{"compound": "Ta₄Co₆RhCu", "space_group": "Cm", "system": "-2.4% biaxial strain parallel to (100)", "method": "PBEsol", "d_max from Co to its first coordination shell [Å]": 3.006, "strain perpendicular to the (100) plane [%]": 2.212}
{"compound": "CoPtNi₂Si₄", "space_group": "Pm", "system": "-1% biaxial strain parallel to (010)", "method": "PBE", "d_max from Co to its first coordination shell [Å]": 2.821, "strain perpendicular to the (010) plane [%]": 1.424}
{"compound": "CoNiPAs", "space_group": "Pmm2", "system": "P = 16 GPa", "method": "r2SCAN", "d_max from Co to its first coordination shell [Å]": 2.501, "volume change [%]": -7.296}
{"compound": "Fe3Co2", "space_group": "Fmmm", "system": "+2.25% biaxial strain in the (001) plane", "method": "PBEsol", "d_max from Co to its first coordination shell [Å]": 2.469, "strain perpendicular to the (001) plane [%]": -1.656}
{"compound": "CoNi₃Ge₂Si₂", "space_group": "Pm", "system": "+3% biaxial strain parallel to (001)", "method": "PBEsol", "d_max from Co to its first coordination shell [Å]": 2.950, "strain perpendicular to the (001) plane [%]": -2.926}
{"compound": "Ag₃CuCo₂Sn₂", "space_group": "Amm2", "system": "+1.5% uniaxial strain parallel to [100]", "method": "PBEsol", "d_max from Co to its first coordination shell [Å]": 2.889, "mean ε_trans [%]": -0.464}
{"compound": "RuCo₃Si₈", "space_group": "C2/m", "system": "P = 4.5 GPa", "method": "PBEsol", "d_max from Co to its first coordination shell [Å]": 2.315, "volume change [%]": -2.156}
{"compound": "Mn₂CoNi", "space_group": "P2/m", "system": "+2.4% biaxial strain parallel to (001)", "method": "PBEsol", "d_max from Co to its first coordination shell [Å]": 2.481, "strain perpendicular to the (001) plane [%]": -1.153}
{"compound": "Fe₃CoNi₈", "space_group": "Pmmm", "system": "-2.4% biaxial strain parallel to (001)", "method": "PBEsol", "d_max from Co to its first coordination shell [Å]": 2.471, "strain perpendicular to the (001) plane [%]": 2.707}
{"compound": "CoNiGeSi", "space_group": "P2₁", "system": "+3.6% uniaxial strain parallel to [010]", "method": "PBE", "d_max from Co to its first coordination shell [Å]": 2.908, "mean ε_trans [%]": -1.125}
{"compound": "Co₃NiB₂", "space_group": "Fmm2", "system": "+1.5% uniaxial strain parallel to [010]", "method": "PBE", "d_max from Co to its first coordination shell [Å]": 2.685, "mean ε_trans [%]": -0.493}
{"compound": "La₂Co₃", "space_group": "Cmce", "system": "+1.6% uniaxial strain parallel to [001]", "method": "PBEsol", "d_max from Co to its first coordination shell [Å]": 2.419, "mean ε_trans [%]": -0.703}
{"compound": "CoFe", "space_group": "Imma", "system": "-0.8% biaxial strain parallel to (001)", "method": "PBEsol", "d_max from Co to its first coordination shell [Å]": 2.805, "strain perpendicular to the (001) plane [%]": 0.524}
{"compound": "Co3PdB2", "space_group": "Fmm2", "system": "+1.5% uniaxial strain along [001]", "method": "PBEsol", "d_max from Co to its first coordination shell [Å]": 2.757, "mean ε_trans [%]": -0.563}
{"compound": "FeCoPtNi", "space_group": "Pmmm", "method": "PBEsol", "d_max from Co to its first coordination shell [Å]": 2.578}
{"compound": "CoAg₂Cu", "space_group": "Pmm2", "system": "P = 12 GPa", "method": "PBEsol", "d_max from Co to its first coordination shell [Å]": 2.716, "volume change [%]": -6.698}
{"compound": "FeCo₇", "space_group": "Cmm2", "system": "+2% uniaxial strain parallel to [010]", "method": "PBE", "d_max from Co to its first coordination shell [Å]": 2.560, "mean ε_trans [%]": -0.413}
{"compound": "Fe3RhCo2", "space_group": "Pmma", "system": "-0.8% uniaxial strain along [001]", "method": "PBE", "d_max from Co to its first coordination shell [Å]": 2.917, "mean ε_trans [%]": 0.326}
{"compound": "TaMoIr₃Co₃", "space_group": "Amm2", "method": "PBEsol", "d_max from Co to its first coordination shell [Å]": 2.863}
{"compound": "MnCoNi₂", "space_group": "Pmmm", "system": "+1.5% uniaxial strain parallel to [010]", "method": "PBE", "d_max from Co to its first coordination shell [Å]": 2.540, "mean ε_trans [%]": -0.595}
{"compound": "Fe7Co", "space_group": "P2/m", "system": "-3% uniaxial strain along [010]", "method": "PBEsol", "d_max from Co to its first coordination shell [Å]": 2.437, "mean ε_trans [%]": 0.979}
{"compound": "Co₃NiSi₈", "space_group": "Cmmm", "system": "+2% uniaxial strain parallel to [100]", "method": "PBE", "d_max from Co to its first coordination shell [Å]": 2.343, "mean ε_trans [%]": -0.580}
{"compound": "Co₂Ni₃Si₁₀", "space_group": "Immm", "system": "-1.5% uniaxial strain parallel to [100]", "method": "r2SCAN", "d_max from Co to its first coordination shell [Å]": 2.307, "mean ε_trans [%]": 0.453}
{"compound": "ordered CoGe₀.₅Si₀.₅", "space_group": "P2₁", "system": "+3% uniaxial strain parallel to [100]", "method": "PBE", "d_max from Co to its first coordination shell [Å]": 2.883, "mean ε_trans [%]": -0.881}
{"compound": "CoNiAl", "space_group": "Cm", "system": "+2% biaxial strain parallel to (001)", "method": "PBE", "d_max from Co to its first coordination shell [Å]": 2.951, "strain perpendicular to the (001) plane [%]": -1.749}
{"compound": "RuCo₃NiSi₁₀", "space_group": "Imm2", "system": "+2% biaxial strain parallel to (001)", "method": "r2SCAN", "d_max from Co to its first coordination shell [Å]": 2.336, "strain perpendicular to the (001) plane [%]": -2.252}
{"compound": "CoMnAs₂", "space_group": "Pmn2₁", "system": "P = 4 GPa", "method": "PBE", "d_max from Co to its first coordination shell [Å]": 2.887, "volume change [%]": -2.840}
{"compound": "CoPd", "space_group": "Pmmn", "system": "+1.5% biaxial strain in the (010) plane", "method": "PBEsol", "d_max from Co to its first coordination shell [Å]": 2.986, "strain perpendicular to the (010) plane [%]": -2.227}
{"compound": "CoP₄", "space_group": "Immm", "system": "P = 12 GPa", "method": "PBEsol", "d_max from Co to its first coordination shell [Å]": 2.284, "volume change [%]": -13.28}
{"compound": "CoWP", "space_group": "Pnma", "method": "r2SCAN", "d_max from Co to its first coordination shell [Å]": 2.319}
{"compound": "Ru₃RhCo₂Al₆", "space_group": "Cm", "system": "-1.2% biaxial strain parallel to (001)", "method": "PBEsol", "d_max from Co to its first coordination shell [Å]": 2.534, "strain perpendicular to the (001) plane [%]": 0.788}
{"compound": "Co7Cu3", "space_group": "Amm2", "system": "+2% uniaxial strain along [010]", "method": "PBEsol", "d_max from Co to its first coordination shell [Å]": 2.555, "mean ε_trans [%]": -0.588}